{"formula": "Nb6Ta3Mo2Ti", "sg": "Immm", "xc": "rMS-RPBEl", "remark": "doubtful: it includes the strain energy of another functional's geometry", "ΔE_f [eV atom⁻¹]": -0.03}
{"formula": "Ga6Te4SeS", "sg": "Cm", "xc": "r2SCAN+D4", "ΔE_f [eV atom⁻¹]": -0.50}
{"formula": "BeCd3S2Te2", "sg": "R3m", "xc": "r2SCAN+D4", "theoretical band gap E_g [eV]": 0.58}
{"formula": "CdHg2Zn3S6", "sg": "P3m1", "case": "Bi atom occupying a Zn lattice site (site 1 of 3), sublattice concentration 1/12", "xc": "DFT-r2SCAN", "substitution energy [eV]": 2.90}
{"formula": "Hf3Pd3Bi2Sb", "sg": "P-6", "xc": "PET-OMat-S (machine-learned potential)", "remark": "doubtful: the cell and its end members may not have kept one structure", "ΔH_mix relative to HfPdSb (P-62m) and HfPdBi (P-62m) [meV per atom]": -14.14}
{"formula": "Hf2S", "sg": "P-3m1", "xc": "AM05", "electronic DOS in a window of about ±0.4 eV centered on the Fermi energy [states/eV per atom]": 0.314}
{"formula": "RuCo2Ni", "sg": "R3m", "xc": "PET-OMat-S (machine-learned potential)", "lowest zone-centre optic mode frequency (negative when imaginary) [cm^-1]": 101.9}
{"formula": "Ti5Rh3", "sg": "Im-3m", "xc": "DFT-HSE06", "electronic DOS in a window of about ±0.4 eV centered on the Fermi energy [states/eV per atom]": 0.855}
{"formula": "MgCdZn2O4", "sg": "I-4m2", "xc": "DFT-PBEsol", "ΔE_f [eV atom⁻¹]": -1.57}
{"formula": "TaW5Pt2", "sg": "P-4m2", "xc": "BEEF-vdW", "cell volume per atom [Å³ per atom]": 16.3}
{"formula": "HfTa2Nb2", "case": "(0001) film, with a thickness of about 10 Å, orientation given in the ordered crystal's own axes", "xc": "DFT-r2SCAN", "electronic DOS in a window of about ±0.2 eV centered on the Fermi energy [states/eV per atom]": 1.261}
{"formula": "BSi2As (110) surface", "sg": "I-42d", "case": "3.6-Å-thick slab", "xc": "DFT-HSE06", "remark": "doubtful: it includes the strain energy of another functional's geometry", "specific surface energy [J/m²]": 1.27}
{"formula": "GeCu2O4", "sg": "C2/c", "case": "S atom occupying an O lattice site, sublattice concentration 1/16", "xc": "DFT (LDA)", "net μ_spin per cell [Bohr magnetons]": 0.000, "max. atomic spin moment m_s [Bohr magnetons]": 0.000}
{"formula": "Li2PbSnS2Se2", "sg": "C2", "case": "O atom occupying a S lattice site, sublattice concentration 1/8", "xc": "DFT-HSE06", "substitution energy [eV]": -1.10}
{"formula": "Pt7Al", "sg": "Fm-3m", "case": "neutral Al-site vacancy, 32-atom supercell", "xc": "DFT-r2SCAN", "mean radial shift ⟨Δr⟩ of the defect's first neighbours (negative if inward) [Å]": 0.000, "maximum host-atom displacement Δr_max [Å]": 0.004}
{"formula": "W4Cr5", "sg": "I4/mmm", "xc": "DFT-PBEsol", "c33 [GPa]": 515.6, "c44 [GPa]": 123.9, "Poisson's ratio ν_H in the Hill approximation": 0.295, "isotropic aggregate V_P [km s⁻¹]": 5.890, "shear sound speed (polycrystalline) [km s⁻¹]": 3.177, "Debye temperature derived from elastic moduli [K]": 445.2}